{"formula": "the aqueous oxidation of the Ge-Ge bond of GeH(GeH3)F-GeH3 (a cluster model of germanium) by peracetic acid", "case": "3 further explicit waters, etchant at 1 mol/L, multistep oxidation", "xc": "PBE0-D3(BJ)/SMD//B3LYP-D4", "remark": "this method missed its lab check", "Gibbs energy of the reactant complex relative to the separated reactants (25 °C) [kJ/mol]": 24.0, "Gibbs energy of the intermediate relative to the separated reactants (adduct, 25 °C) [kJ/mol]": 57.7, "Gibbs energy of the second transition state relative to the separated reactants (Ge-O forms, Ge-Ge breaks and O-O breaks, 25 °C) [kJ/mol]": 105.7, "Gibbs energy of the product complex relative to the separated reactants (25 °C) [kJ/mol]": -337.2}
{"formula": "Si–Si bond-breaking reaction between OH⁻ and Si(SiH3)(SnH3)(OH)-SiH3, a cluster model for SiGeSn, in water", "case": "3 additional explicit water molecules, 1 M etchant, associative mechanism", "xc": "LC-ωPBE-D3(BJ)/SMD//B3LYP-D4", "remark": "this method missed its lab check", "Gibbs energy of the reactant complex relative to the separated reactants (25 °C) [kJ/mol]": -13.7, "Gibbs energy of the first transition state relative to the separated reactants (Si-O forms and H transfer, 25 °C) [kJ/mol]": 35.9, "Gibbs energy of the first intermediate relative to the separated reactants (adduct, 25 °C) [kJ/mol]": 33.6, "Gibbs energy of the second intermediate relative to the separated reactants (with the bond broken and a new group on the center, 25 °C) [kJ/mol]": 24.7, "Gibbs energy of the third transition state relative to the separated reactants (H transfer, 25 °C) [kJ/mol]": 24.8, "Gibbs energy of the product complex relative to the separated reactants (25 °C) [kJ/mol]": -79.9}
{"formula": "the aqueous cleavage of the Si-Si bond of Si(OH)3-SiH3 (a cluster model of silicon) by water", "case": "1 further explicit water, in pure water, associative path", "xc": "ωB97M-V/C-PCM//B3LYP-D4", "remark": "this method missed its lab check", "Gibbs energy of the reactant complex relative to the separated reactants (25 °C) [kJ/mol]": 10.7, "Gibbs energy of the first intermediate relative to the separated reactants (adduct, 25 °C) [kJ/mol]": 66.8, "Gibbs energy of the second transition state relative to the separated reactants (Si-Si breaks and H transfer, 25 °C) [kJ/mol]": 123.6, "Gibbs energy of the second intermediate relative to the separated reactants (with the bond broken and a new group on the center, 25 °C) [kJ/mol]": 111.2, "Gibbs energy of the third transition state relative to the separated reactants (2 H transfers, 25 °C) [kJ/mol]": 120.7, "Gibbs energy of the product complex relative to the separated reactants (25 °C) [kJ/mol]": -99.0}
{"formula": "silicon nitride wet-etch step in which water, aided by HF, cleaves the Si-N bond of the model cluster Si(NH2)3-NH2 in aqueous solution", "case": "3 additional explicit water molecules, 1 M etchant, associative mechanism", "xc": "LC-ωPBE-D3(BJ)/SMD//B3LYP-D4", "remark": "this method missed its lab check", "Gibbs energy of the reactant complex relative to the separated reactants (25 °C) [kJ/mol]": -3.1, "Gibbs energy of the first transition state relative to the separated reactants (Si-O forms, 25 °C) [kJ/mol]": 20.2, "Gibbs energy of the first intermediate relative to the separated reactants (adduct, 25 °C) [kJ/mol]": -12.9, "Gibbs energy of the second intermediate relative to the separated reactants (adduct, 25 °C) [kJ/mol]": -9.8, "Gibbs energy of the second transition state relative to the separated reactants (2 H transfers, 25 °C) [kJ/mol]": 0.7, "Gibbs energy of the third intermediate relative to the separated reactants (adduct, 25 °C) [kJ/mol]": -11.6}
{"formula": "hydrolysis of the Si–O bond of Si(CH3)3-OSi(CH3)3 in aqueous solution", "case": "neat H₂O, direct path not via an adduct, 3 added explicit H₂O", "xc": "PBE0-D3(BJ)/SMD//B3LYP-D4", "remark": "this method missed its lab check", "Gibbs energy of the reactant complex relative to the separated reactants (25 °C) [kJ/mol]": 19.2, "Gibbs energy of the transition state relative to the separated reactants (Si-O forms, Si-O breaks and 4 H transfers, 25 °C) [kJ/mol]": 160.6, "Gibbs energy of the product complex relative to the separated reactants (25 °C) [kJ/mol]": 24.9}
{"formula": "the aqueous cleavage of the Sn-N bond of Sn(OH)3-NHSn(OH)3 (a cluster model of the oxidised surface of a nitride of Sn) by HF with H3O⁺", "case": "3 further explicit waters, etchant at 1 mol/L, its parts already together, a path on which the metal first binds the new group", "xc": "LC-ωPBE-D3(BJ)/SMD//B3LYP-D4", "remark": "this method missed its lab check; includes the metal's uptake of water; the metal may hold too few waters; forms with a further bridge, which can be much lower, were left out", "Gibbs energy of the reactant complex relative to the separated reactants (25 °C) [kJ/mol]": -105.8, "Gibbs energy of the first transition state relative to the separated reactants (Sn-F forms, 25 °C) [kJ/mol]": -89.8, "Gibbs energy of the intermediate relative to the separated reactants (with the bond whole and a new group other than water on the metal, 25 °C) [kJ/mol]": -161.8, "Gibbs energy of the second transition state relative to the separated reactants (Sn-N breaks, 25 °C) [kJ/mol]": -78.6, "Gibbs energy of the product complex relative to the separated reactants (25 °C) [kJ/mol]": -160.8}
{"formula": "HF-induced splitting of GeCl3-OGeH3 (GeO2 model cluster) at its Ge–O bond with H3O⁺ as co-reactant under aqueous conditions", "case": "reactants plus 3 explicit H2O, preformed etchant complex conc. 1 M, associative mechanism", "xc": "LC-ωPBE-D3(BJ)/SMD//B3LYP-D4", "remark": "this method missed its lab check", "Gibbs energy of the reactant complex relative to the separated reactants (25 °C) [kJ/mol]": 35.2, "Gibbs energy of the first transition state relative to the separated reactants (Ge-F forms and H transfer, 25 °C) [kJ/mol]": 53.7, "Gibbs energy of the first intermediate relative to the separated reactants (adduct, 25 °C) [kJ/mol]": 39.7, "Gibbs energy of the second intermediate relative to the separated reactants (adduct, 25 °C) [kJ/mol]": 36.0, "Gibbs energy of the third transition state relative to the separated reactants (Ge-O forms and H transfer, 25 °C) [kJ/mol]": 45.3, "Gibbs energy of the third intermediate relative to the separated reactants (adduct, 25 °C) [kJ/mol]": 40.3}
{"formula": "the aqueous cleavage of the Nb-O bond of NbO(OH)2-ONbO(OH)2 (a cluster model of Nb2O5) by F⁻", "case": "3 further explicit waters, etchant at 1 mol/L, a path on which the metal first binds the new group", "xc": "PBE0-D3(BJ)/SMD//B3LYP-D4", "remark": "this method missed its lab check; includes the metal's uptake of water; the metal may hold too few waters; forms with a further bridge, which can be much lower, were left out", "Gibbs energy of the reactant complex relative to the separated reactants (25 °C) [kJ/mol]": -4.3, "Gibbs energy of the first transition state relative to the separated reactants (Nb-F forms, 25 °C) [kJ/mol]": 11.6, "Gibbs energy of the intermediate relative to the separated reactants (with the bond whole and a new group other than water on the metal, 25 °C) [kJ/mol]": -29.0, "Gibbs energy of the second transition state relative to the separated reactants (Nb-O breaks, 25 °C) [kJ/mol]": 13.4, "Gibbs energy of the product complex relative to the separated reactants (25 °C) [kJ/mol]": -5.8}
{"formula": "TaO(OH)2-NHTaO(OH)2 + HCl reaction in water (Ta–N cleavage, cluster model of an oxidized Ta nitride surface)", "case": "3 further explicit waters, etchant at 1 mol/L, its parts already together", "xc": "LC-ωPBE-D3(BJ)/SMD//B3LYP-D4", "remark": "this method missed its lab check; includes the metal's uptake of water; the metal may hold too few waters; forms with a further bridge, which can be much lower, were left out", "Gibbs energy of the reactant complex relative to the separated reactants (25 °C) [kJ/mol]": -128.9, "Gibbs energy of the product complex relative to the separated reactants (25 °C) [kJ/mol]": -193.7}
{"formula": "H2SO4-mediated Si–O bond cleavage of Si(OH)3-OH in water", "case": "reactants plus 3 explicit H2O, preformed etchant complex conc. 1 M, associative mechanism", "xc": "r2SCAN-D4/SMD//B3LYP-D4", "remark": "this method missed its lab check", "Gibbs energy of the reactant complex relative to the separated reactants (25 °C) [kJ/mol]": 9.3, "Gibbs energy of the first transition state relative to the separated reactants (Si-O forms and 2 H transfers, 25 °C) [kJ/mol]": 46.6, "Gibbs energy of the first intermediate relative to the separated reactants (adduct, 25 °C) [kJ/mol]": 41.0, "Gibbs energy of the second intermediate relative to the separated reactants (adduct, 25 °C) [kJ/mol]": 42.3, "Gibbs energy of the second transition state relative to the separated reactants (Si-O breaks, 25 °C) [kJ/mol]": 46.3, "Gibbs energy of the product complex relative to the separated reactants (25 °C) [kJ/mol]": 16.8}
{"formula": "aq. H2O2 oxidation of SiH(GeH3)2-GeH3 (Si-Ge bond, SiGe cluster model)", "case": "3 additional explicit water molecules, 1 M etchant, single-step oxidation", "xc": "PBE0-D3(BJ)/SMD//B3LYP-D4", "remark": "this method missed its lab check", "Gibbs energy of the reactant complex relative to the separated reactants (25 °C) [kJ/mol]": 28.4, "Gibbs energy of the transition state relative to the separated reactants (Si-O forms, Ge-O forms, Si-Ge breaks, O-O breaks and 3 H transfers, 25 °C) [kJ/mol]": 125.5, "Gibbs energy of the product complex relative to the separated reactants (25 °C) [kJ/mol]": -365.7}
{"formula": "SiH(GeH3)(SiH3)-GeH3 + CH3C(O)OOH reaction in water (Si-Ge bond oxidation, cluster model of SiGe)", "case": "3 additional explicit water molecules, 1 M etchant, single-step oxidation", "xc": "ωB97M-V/C-PCM//B3LYP-D4", "remark": "this method missed its lab check", "Gibbs energy of the reactant complex relative to the separated reactants (25 °C) [kJ/mol]": 36.8, "Gibbs energy of the transition state relative to the separated reactants (Si-O forms, Ge-O forms, Si-Ge breaks, O-O breaks and H transfer, 25 °C) [kJ/mol]": 134.9, "Gibbs energy of the product complex relative to the separated reactants (25 °C) [kJ/mol]": -376.2}